diamond-cubic Ge, Mn at a substitutional site by DD-RSH-CAM (remark: a further charge may be stable; this method missed its lab check) -> highest stable charge 0.00 e
gaseous FeI(CO)2⁺, quintet, cation of: dicarbonyliodoiron by ωB97X-D3(BJ) -> Hirshfeld charge on the Fe atom 0.45 e, Hirshfeld charge on the I atom 0.02 e, Hirshfeld charge on each carbonyl ligand 0.26 e, Hirshfeld spin population on the Fe atom 3.51, Hirshfeld spin population on the I atom 0.37, Hirshfeld spin population on each carbonyl ligand 0.06
a single Ru adatom on W(110) with Pd in a quarter of its top layer by RPBE (remark: not checked against measurements; the added element's arrangement is assumed) -> hopping diffusion barrier in the easiest direction 1.472 eV, barrier for exchange with a surface atom 1.304 eV
V_O defect in amorphous InGaZnO4 by DD-PBE0 (remark: a learned potential made the glass; not checked against measurements) -> standard deviation over samples of the long-range migration barrier from the deepest site (charge +2) 0.15 eV
initially bare AlN(10-10), after adsorbing 13.0 H per nm², 0.93 nm² cell by HSE06//r2SCAN+rVV10 -> shift of the vacuum level from the unmodified surface (against the potential deep in the slab) 1.19 eV
the I2 stacking fault on (0001) in a random wurtzite Al0.917Sc0.083N alloy, without segregation by r²SCAN -> expansion normal to the fault 0.098 Å
rutile TiO2 with 2 Y for Ti and 1 O vacancy in 8 formula units, lowest arrangement found, (101) film clamped to the lattice of RuO2, space group P1, the ideal rutile cell's axes, single domain at 0 K and fixed strain by r2SCAN+rVV10 with PBEsol's Born charges and ε∞ (remark: this method missed its lab check; the rutile cell is partly reconstructed; the cell is polar, so this may be a frozen ferroelectric's response; undoped rutile TiO2 comes out much too soft) -> mean static permittivity 39.1, static permittivity normal to the film 45.0, static permittivity along a 31.7, static permittivity along b 29.9, static permittivity along c 55.6
hydroxylated α-Al2O3(0001), with 15.3 bridging OH per nm², reaction OH* + aniline → NHPh* + H2O (surface group's replacement), 1.37 nm² cell by r2SCAN+rVV10 (remark: not checked against measurements; the product isn't quite the equation's) -> reaction energy (from the separated reactants to the separated products) 2.72 eV, reaction energy (from the separated reactants to the adsorbed products, before desorption) 1.39 eV, desorption energy of the gaseous product 1.33 eV